First-principles data

According to r²SCAN, GdO4V2 (space group Pnma, No. 62) has a density of 7.02 g/cm³, an energy above competing phases of 44 meV/atom and a cohesive energy of 6.46 eV/atom.